Simulation summary

- non-crystalline InGaZnO4 formed by cooling at 270 kelvin per picosecond, Zn atom (bonded to 4 O; 3.07 Å from the defect) at interstitial H (charge +1; as a hydroxyl; nearest metals Zn at 2.3 Å, In at 2.5 Å, Zn at 2.8 Å, In at 2.9 Å and Zn at 3.1 Å): HSE06 on r2SCAN geometries (remark: such values missed their lab check; a learned potential made the glass) ⁶⁷Zn quadrupolar coupling constant C_Q -21.2 MHz